DFT results

DFT (PBEsol) run on Ni-Ag compound NiAg (R-3m), (10-10) surface, 4.7 Å film finished: density of states within about 0.2 eV of the Fermi energy = 1.388 states/eV per atom
PW91 run on GaAlIn2P3As (Pm) finished: theoretical band gap = 0.33 eV
PET-MAD-S 1.6 (machine-learned potential) run on InAl2P3 (P3m1), Sn substituting for In, under -2.4% of biaxial strain in the (0001) plane ({111} on the underlying cubic axes), 1 in 4 finished: substitutional energy = 0.72 eV
AM05 run on bismuth chromite (R32) finished: theoretical gap between the highest occupied and lowest unoccupied levels = 0.111 eV
RPBE run on TiZrCS (R3m), (11-20) surface, 5.0 Å film (remark: doubtful: it includes the strain energy of another functional's geometry) finished: surface energy per unit area = 1.70 J m-2
PET-OMat-S+D3(BJ) (machine-learned potential) run on silicon disulfide (Pa-3), (001) surface, 8.5 Å film (remark: doubtful: the cells may differ in a second way, such as a distortion that only some of them made, so their differences needn't come from the stated change) finished: surface energy per unit area = -0.70 J m-2
DFT-LDA run on Ca2HfSnO6 (calcium hafnium tin oxide) (P21/c) finished: enthalpy of formation = -3.26 eV atom⁻¹
PBE+D3(BJ) run on Sn2TiSSe5 (Cm) finished: a-axis lattice constant = 19.73 angstrom, b = 3.692 angstrom, cell parameter along the c axis = 5.818 angstrom, mass density = 5.582 g/cm³, ⟨d_NN⟩ = 2.599 angstrom, lattice angle β of the conventional cell = 90.49 deg
PW91 run on Li2TaNbO6 (lithium tantalum niobium oxide) (R3), neutral point defect Nb(Ta), 40-atom cell finished: theoretical largest energy gap near the Fermi level = 3.515 eV, theoretical gap between the highest occupied and lowest unoccupied levels = 3.515 eV
r²SCAN+D3(BJ) run on TiSn2S3Se3 (P3m1), Ga substituting for Sn (site 2 of 2), 1 in 8 (remark: doubtful: the moment doesn't fit the electron count, so bands are partly filled on this k-mesh) finished: net spin magnetic moment per cell = 0.739 μB, maximum site-projected spin moment = 0.165 μB
DFT (PBE) run on CsRbGa2S4 (cesium rubidium gallium sulfide) (C2), (100) surface, 7.1 Å film finished: E_vac − E_CBM = 1.80 eV
DFT (PBEsol) run on GaBP2 (P3m1) finished: a-axis lattice constant = 3.487 angstrom, cell parameter along the c axis = 5.907 angstrom
DFT (PBEsol) run on MoRuSi (molybdenum ruthenium silicide) (F-43m), (110) surface, 10.2 Å film finished: surface energy per unit area = 2.71 J m-2
DFT (PBE) run on cubic perovskite STO, point defect N(O), 1 in 24 (remark: doubtful: it includes the strain energy of another functional's geometry) finished: substitutional energy = 5.14 eV
PBE+D3(BJ) run on Pt2SSe2Te (Pm), point defect N(Se) (site 1 of 2), 1 in 8 finished: a-axis lattice constant = 4.956 angstrom, b = 3.752 angstrom, cell parameter along the c axis = 6.480 angstrom, average nearest-neighbor distance at the 3-coordinate dopant site = 2.183 angstrom, relative change in volume per atom = -1.820 %
DFT (PBEsol) run on Ti2TaVSi4 (titanium tantalum vanadium silicide) (Pmmm) finished: density of states within about 0.4 eV of the Fermi energy = 0.592 states/eV per atom
DFT (PBE) run on PdAu (R-3m), (11-20) surface, 10.1 Å film (remark: doubtful) finished: density of states within about 0.2 eV of the Fermi energy = 0.814 states/eV per atom
PBE+D3(BJ) run on InSe (R3m), sheet, 1 layer finished: enthalpy of formation = -0.42 eV atom⁻¹
revPBE+D3(BJ) run on InGaP2 (Cm) finished: theoretical band gap = 1.06 eV [lab value: InGaP2 (phase not stated): band gap = 1.83 eV (p-type)]
r2SCAN meta-GGA run on δ-MoN (P63mc), Nb substituting for Mo (site 1 of 2), 1 in 16 (remark: doubtful: it includes the strain energy of another functional's geometry) finished: substitutional energy = -1.25 eV
r2SCAN meta-GGA run on ZrPtSi (zirconium platinum silicide) (Pnma), neutral point defect V(Zr), 24-atom cell, from the pure elements finished: ΔE_f = 3.93 eV
DFT (PBEsol) run on Sc3AlN4 (scandium aluminum nitride) (P-43m), neutral point defect V(N), 32-atom cell (remark: doubtful) finished: net spin magnetic moment per cell = 0.397 μB, maximum site-projected spin moment = 0.039 μB
DFT (PBEsol) run on tellurium-I, (0001) surface, 4.0 Å film finished: ⟨d_NN⟩ = 2.598 angstrom, distance between the top and bottom atomic planes of the slab = 1.569 angstrom, minimum atomic pair distance r_min = 2.598 angstrom
DFT (PBE) run on MoVS4 (P-6m2), Nb substituting for Mo, 1 in 4 finished: density of states within about 0.4 eV of the Fermi energy = 0.387 states/eV per atom, spin polarisation near the Fermi level = -20.34 %, net spin magnetic moment per cell = 3.274 μB, maximum site-projected spin moment = 0.986 μB
DFT (PBE) run on TiSnSrBaO6 (Pmmm) (remark: doubtful: it includes the strain energy of another functional's geometry) finished: alloy formation enthalpy from the P4/mmm parent compounds Ba2SnTiO6 and Sr2SnTiO6 = 2.645 meV per atom
WC run on Fe-Co-Ni-Pt compound Fe6Co4NiPt (C2/m) finished: magnetic moment = 1.92 μ_B/atom
PBE+D3(BJ) run on Ga2SeS (P3m1), two-dimensional crystal, 3 layers (remark: doubtful) finished: VBM depth below vacuum = 5.62 eV
PBE+D3(BJ) run on SnGeO4, (100)-oriented film, about 10 Å thick ({110} on the underlying tetragonal axes) finished: theoretical lowest direct bandgap = 0.573 eV
r²SCAN+rVV10 run on Ga2AsSb (P3m1), (11-20) surface, 8.3 Å film finished: E_vac − E_CBM = 3.88 eV
MACE-MPA-0 (machine-learned potential) run on NiCo3GeSi3 (Amm2) finished: V/N = 11.7 A^3/atom
PBE+D3(BJ) run on SnGe (tin germanide) (F-43m), (110) surface, 4.3 Å film, hydrogen-capped finished: E_surf with the bulk solid and H2 molecules as reference states = 0.532 J m-2
HSE06 hybrid DFT run on CsBr (I4/mmm), Te substituting for Br, under -1.5% of biaxial strain in the (001) plane, 1 in 16 finished: theoretical largest energy gap near the Fermi level = 2.669 eV, theoretical gap between the highest occupied and lowest unoccupied levels = 1.234 eV, net spin magnetic moment per cell = 1 μB, maximum site-projected spin moment = 0.468 μB [lab value: undoped CsBr (CsCl type, Pm-3m): band gap = 7.3 eV (mostly low-temperature values)]